When an isolated neutral Li–Cs atom pair (lowest state found, referenced to the free atoms) is calculated with scalar-relativistic LDA (remark: not checked against measurements), the interaction energy ΔE_int at 2.4 Å is 0.413 eV, the interaction energy ΔE_int at 2.6 Å is -0.017 eV, the interaction energy ΔE_int at 2.8 Å is -0.330 eV and the interaction energy ΔE_int at 3 Å is -0.545 eV.

When an isolated neutral He–Mn atom pair (lowest state found, referenced to the free atoms) is calculated with scalar-relativistic MP2 (remark: not checked against measurements), the interaction energy ΔE_int at 0.05 Å is 10025.1 eV, the interaction energy ΔE_int at 0.07 Å is 6344.9 eV, the interaction energy ΔE_int at 0.1 Å is 3754.5 eV, the interaction energy ΔE_int at 0.125 Å is 2648.6 eV, the interaction energy ΔE_int at 0.15 Å is 1965.3 eV and the interaction energy ΔE_int at 0.2 Å is 1179.1 eV.

We ran scalar-relativistic Hartree-Fock on an isolated neutral He–Ne atom pair (lowest state found, referenced to the free atoms) (remark: the same calculation in r2SCAN missed its lab check on noble gases' repulsion below 80 eV) and found that its interaction energy ΔE_int at 0.25 Å is 328.4 eV, its interaction energy ΔE_int at 0.3 Å is 217.3 eV, its interaction energy ΔE_int at 0.35 Å is 150.2 eV, its interaction energy ΔE_int at 0.4 Å is 108.4 eV, its interaction energy ΔE_int at 0.45 Å is 81.62 eV and its interaction energy ΔE_int at 0.5 Å is 64.18 eV.

We ran scalar-relativistic CCSD(T) on a pair of neutral Sc atoms in vacuum (lowest state found, referenced to the free atoms) (remark: not checked against measurements) and found that its interaction energy ΔE_int at 0.6 Å is 538.7 eV, its interaction energy ΔE_int at 0.7 Å is 320.2 eV, its interaction energy ΔE_int at 0.8 Å is 191.1 eV, its interaction energy ΔE_int at 0.9 Å is 121.1 eV, its interaction energy ΔE_int at 1 Å is 80.66 eV and its interaction energy ΔE_int at 1.1 Å is 53.36 eV.

When an isolated neutral Sc–Tc atom pair (lowest state found, referenced to the free atoms) is calculated with scalar-relativistic r2SCAN (remark: not checked against measurements), the interaction energy ΔE_int at 0.6 Å is 889.3 eV, the interaction energy ΔE_int at 0.7 Å is 522.4 eV and the interaction energy ΔE_int at 0.8 Å is 300.1 eV.

We ran scalar-relativistic r2SCAN on an isolated neutral Mg–Fe atom pair (lowest state found, referenced to the free atoms) (remark: not checked against measurements) and found that its interaction energy ΔE_int at 1 Å is 56.37 eV, its interaction energy ΔE_int at 1.1 Å is 35.39 eV, its interaction energy ΔE_int at 1.2 Å is 22.78 eV, its interaction energy ΔE_int at 1.3 Å is 15.04 eV, its interaction energy ΔE_int at 1.4 Å is 10.18 eV and its interaction energy ΔE_int at 1.5 Å is 7.043 eV.

We ran scalar-relativistic CCSD(T) on an isolated neutral Tc–Rh atom pair (lowest state found, referenced to the free atoms) (remark: not checked against measurements) and found that its interaction energy ΔE_int at 1.1 Å is 111.8 eV, its interaction energy ΔE_int at 1.2 Å is 66.34 eV, its interaction energy ΔE_int at 1.3 Å is 38.56 eV, its interaction energy ΔE_int at 1.4 Å is 21.33 eV, its interaction energy ΔE_int at 1.5 Å is 10.95 eV and its interaction energy ΔE_int at 1.6 Å is 4.841 eV.

When an isolated neutral Ca–Sb atom pair (lowest state found, referenced to the free atoms) is calculated with scalar-relativistic CCSD(T) (remark: not checked against measurements), the interaction energy ΔE_int at 2 Å is 4.412 eV, the interaction energy ΔE_int at 2.2 Å is 1.945 eV and the interaction energy ΔE_int at 2.4 Å is 0.355 eV.

When an isolated neutral V–Cs atom pair (lowest state found, referenced to the free atoms) is calculated with scalar-relativistic MP2 (remark: not checked against measurements), the interaction energy ΔE_int at 0.4 Å is 3814.7 eV, the interaction energy ΔE_int at 0.45 Å is 2767.8 eV, the interaction energy ΔE_int at 0.5 Å is 2017.3 eV, the interaction energy ΔE_int at 0.6 Å is 1100.4 eV, the interaction energy ΔE_int at 0.7 Å is 649.0 eV and the interaction energy ΔE_int at 0.8 Å is 409.4 eV.

We ran scalar-relativistic ωB97M-V on an isolated pair of neutral Li and Ti atoms (lowest electronic state found, relative to the separate atoms) (remark: not checked against measurements) and found that its interaction energy ΔE_int at 2.2 Å is -0.201 eV.

When an isolated neutral Ne–Na atom pair (lowest state found, referenced to the free atoms) is calculated with scalar-relativistic r2SCAN (remark: not checked against measurements), the interaction energy ΔE_int at 0.1 Å is 8367.9 eV, the interaction energy ΔE_int at 0.125 Å is 5874.9 eV, the interaction energy ΔE_int at 0.15 Å is 4342.6 eV, the interaction energy ΔE_int at 0.2 Å is 2629.3 eV, the interaction energy ΔE_int at 0.25 Å is 1710.4 eV and the interaction energy ΔE_int at 0.3 Å is 1146.7 eV.

When an isolated neutral Ca–Cr atom pair (lowest state found, referenced to the free atoms) is calculated with scalar-relativistic r2SCAN (remark: not checked against measurements), the interaction energy ΔE_int at 1.1 Å is 45.15 eV, the interaction energy ΔE_int at 1.2 Å is 29.15 eV, the interaction energy ΔE_int at 1.3 Å is 18.78 eV, the interaction energy ΔE_int at 1.4 Å is 12.15 eV, the interaction energy ΔE_int at 1.5 Å is 8.037 eV and the interaction energy ΔE_int at 1.6 Å is 5.530 eV.

When an isolated neutral Cs–Au atom pair (lowest state found, referenced to the free atoms) is calculated with scalar-relativistic CCSD(T) (remark: not checked against measurements), the interaction energy ΔE_int at 0.45 Å is 6384.8 eV, the interaction energy ΔE_int at 0.5 Å is 4631.5 eV, the interaction energy ΔE_int at 0.6 Å is 2595.8 eV, the interaction energy ΔE_int at 0.7 Å is 1506.7 eV, the interaction energy ΔE_int at 0.9 Å is 573.8 eV and the interaction energy ΔE_int at 1 Å is 361.9 eV.

We ran scalar-relativistic Hartree-Fock on an isolated pair of neutral Sr and Au atoms (lowest electronic state found, relative to the separate atoms) (remark: not checked against measurements) and found that its interaction energy ΔE_int at 0.8 Å is 667.2 eV, its interaction energy ΔE_int at 0.9 Å is 408.1 eV, its interaction energy ΔE_int at 1 Å is 253.6 eV, its interaction energy ΔE_int at 1.1 Å is 160.9 eV, its interaction energy ΔE_int at 1.2 Å is 104.0 eV and its interaction energy ΔE_int at 1.3 Å is 68.28 eV.

We ran scalar-relativistic LDA on an isolated neutral Mn–Y atom pair (lowest state found, referenced to the free atoms) (remark: not checked against measurements) and found that its interaction energy ΔE_int at 0.25 Å is 9999.0 eV, its interaction energy ΔE_int at 0.3 Å is 6638.4 eV, its interaction energy ΔE_int at 0.35 Å is 4411.2 eV, its interaction energy ΔE_int at 0.4 Å is 3043.4 eV, its interaction energy ΔE_int at 0.45 Å is 2182.2 eV and its interaction energy ΔE_int at 0.5 Å is 1598.5 eV.

We ran scalar-relativistic Hartree-Fock on an isolated neutral Li–Tl atom pair (lowest state found, referenced to the free atoms) (remark: not checked against measurements) and found that its interaction energy ΔE_int at 0.125 Å is 9961.7 eV, its interaction energy ΔE_int at 0.15 Å is 7067.0 eV, its interaction energy ΔE_int at 0.2 Å is 3924.7 eV, its interaction energy ΔE_int at 0.25 Å is 2427.1 eV, its interaction energy ΔE_int at 0.3 Å is 1609.6 eV and its interaction energy ΔE_int at 0.35 Å is 1108.1 eV.

We ran scalar-relativistic LDA on an isolated neutral B–Kr atom pair (lowest state found, referenced to the free atoms) (remark: not checked against measurements) and found that its interaction energy ΔE_int at 2.6 Å is -0.151 eV, its interaction energy ΔE_int at 2.8 Å is -0.159 eV and its interaction energy ΔE_int at 3 Å is -0.142 eV.

When an isolated pair of neutral Te and Xe atoms (lowest electronic state found, relative to the separate atoms) is calculated with scalar-relativistic ωB97M-V (remark: not checked against measurements), the interaction energy ΔE_int at 0.8 Å is 805.2 eV, the interaction energy ΔE_int at 0.9 Å is 517.9 eV, the interaction energy ΔE_int at 1 Å is 336.4 eV, the interaction energy ΔE_int at 1.1 Å is 224.4 eV, the interaction energy ΔE_int at 1.2 Å is 153.8 eV and the interaction energy ΔE_int at 1.3 Å is 107.4 eV.

We ran scalar-relativistic MP2 on an isolated neutral Xe–Re atom pair (lowest state found, referenced to the free atoms) (remark: not checked against measurements; lacks spin-orbit coupling, which matters here) and found that its interaction energy ΔE_int at 3.25 Å is 0.206 eV, its interaction energy ΔE_int at 3.5 Å is 0.080 eV and its interaction energy ΔE_int at 3.75 Å is 0.012 eV.

We ran scalar-relativistic PBE0 on an isolated pair of neutral Mn and Zr atoms (lowest electronic state found, relative to the separate atoms) (remark: not checked against measurements) and found that its interaction energy ΔE_int at 0.25 Å is 10236.0 eV, its interaction energy ΔE_int at 0.3 Å is 6778.2 eV, its interaction energy ΔE_int at 0.35 Å is 4501.3 eV, its interaction energy ΔE_int at 0.4 Å is 3120.0 eV, its interaction energy ΔE_int at 0.45 Å is 2240.7 eV and its interaction energy ΔE_int at 0.5 Å is 1639.8 eV.

When an isolated neutral C–Mo atom pair (lowest state found, referenced to the free atoms) is calculated with scalar-relativistic PBE0 (remark: not checked against measurements), the interaction energy ΔE_int at 0.125 Å is 11570.4 eV, the interaction energy ΔE_int at 0.15 Å is 8358.6 eV, the interaction energy ΔE_int at 0.2 Å is 4904.8 eV, the interaction energy ΔE_int at 0.25 Å is 3161.8 eV, the interaction energy ΔE_int at 0.3 Å is 2094.3 eV and the interaction energy ΔE_int at 0.35 Å is 1426.6 eV.

When an isolated neutral Tc–Au atom pair (lowest state found, referenced to the free atoms) is calculated with scalar-relativistic MP2 (remark: not checked against measurements), the interaction energy ΔE_int at 1.5 Å is 26.49 eV, the interaction energy ΔE_int at 1.6 Å is 16.83 eV, the interaction energy ΔE_int at 1.8 Å is 5.718 eV, the interaction energy ΔE_int at 2 Å is 0.732 eV and the interaction energy ΔE_int at 2.2 Å is -1.534 eV.

When an isolated neutral Na–La atom pair (lowest state found, referenced to the free atoms) is calculated with scalar-relativistic r2SCAN (remark: not checked against measurements), the interaction energy ΔE_int at 0.2 Å is 10774.7 eV, the interaction energy ΔE_int at 0.25 Å is 6638.7 eV, the interaction energy ΔE_int at 0.3 Å is 4407.2 eV, the interaction energy ΔE_int at 0.35 Å is 3040.8 eV, the interaction energy ΔE_int at 0.4 Å is 2137.0 eV and the interaction energy ΔE_int at 0.45 Å is 1540.8 eV.

When an isolated neutral Al–Te atom pair (lowest state found, referenced to the free atoms) is calculated with scalar-relativistic Hartree-Fock (remark: not checked against measurements), the interaction energy ΔE_int at 0.2 Å is 11804.0 eV, the interaction energy ΔE_int at 0.25 Å is 7290.7 eV, the interaction energy ΔE_int at 0.3 Å is 4864.0 eV, the interaction energy ΔE_int at 0.35 Å is 3387.5 eV, the interaction energy ΔE_int at 0.4 Å is 2392.4 eV and the interaction energy ΔE_int at 0.45 Å is 1731.9 eV.

We ran scalar-relativistic MP2 on an isolated pair of neutral Si and Os atoms (lowest electronic state found, relative to the separate atoms) (remark: not checked against measurements) and found that its interaction energy ΔE_int at 0.25 Å is 9922.1 eV, its interaction energy ΔE_int at 0.3 Å is 6331.6 eV, its interaction energy ΔE_int at 0.6 Å is 831.7 eV, its interaction energy ΔE_int at 0.7 Å is 491.0 eV and its interaction energy ΔE_int at 0.8 Å is 301.8 eV.

We ran scalar-relativistic MP2 on an isolated neutral He–Co atom pair (lowest state found, referenced to the free atoms) (remark: not checked against measurements) and found that its interaction energy ΔE_int at 0.25 Å is 758.8 eV, its interaction energy ΔE_int at 0.3 Å is 491.0 eV, its interaction energy ΔE_int at 0.35 Å is 328.9 eV, its interaction energy ΔE_int at 0.4 Å is 227.5 eV, its interaction energy ΔE_int at 0.45 Å is 162.1 eV and its interaction energy ΔE_int at 0.5 Å is 118.5 eV.

When an isolated pair of neutral Os and Au atoms (lowest electronic state found, relative to the separate atoms) is calculated with scalar-relativistic ωB97M-V (remark: not checked against measurements), the interaction energy ΔE_int at 1 Å is 324.2 eV and the interaction energy ΔE_int at 1.1 Å is 200.8 eV.

When an isolated pair of neutral S and Lu atoms (lowest electronic state found, relative to the separate atoms) is calculated with scalar-relativistic LDA (remark: not checked against measurements), the interaction energy ΔE_int at 2 Å is -5.584 eV.

When an isolated neutral N–Hg atom pair (lowest state found, referenced to the free atoms) is calculated with scalar-relativistic r2SCAN (remark: not checked against measurements), the interaction energy ΔE_int at 0.5 Å is 882.8 eV, the interaction energy ΔE_int at 0.6 Å is 489.4 eV, the interaction energy ΔE_int at 0.7 Å is 279.4 eV, the interaction energy ΔE_int at 0.8 Å is 165.1 eV, the interaction energy ΔE_int at 0.9 Å is 100.4 eV and the interaction energy ΔE_int at 1 Å is 62.00 eV.

We ran scalar-relativistic MP2 on an isolated neutral Be–V atom pair (lowest state found, referenced to the free atoms) (remark: not checked against measurements; less sure, as one determinant describes the pair poorly) and found that its interaction energy ΔE_int at 1.2 Å is 8.731 eV.

We ran scalar-relativistic PBE0 on an isolated pair of neutral O and Os atoms (lowest electronic state found, relative to the separate atoms) (remark: not checked against measurements; lacks spin-orbit coupling, which matters here) and found that its interaction energy ΔE_int at 1.4 Å is -2.784 eV and its interaction energy ΔE_int at 1.5 Å is -4.426 eV.

When a pair of neutral Hf atoms in vacuum (lowest state found, referenced to the free atoms) is calculated with scalar-relativistic r2SCAN (remark: not checked against measurements; lacks spin-orbit coupling, which matters here), the interaction energy ΔE_int at 1.1 Å is 153.8 eV, the interaction energy ΔE_int at 1.2 Å is 94.87 eV, the interaction energy ΔE_int at 1.3 Å is 59.20 eV, the interaction energy ΔE_int at 1.4 Å is 36.40 eV, the interaction energy ΔE_int at 1.5 Å is 21.73 eV and the interaction energy ΔE_int at 1.6 Å is 12.49 eV.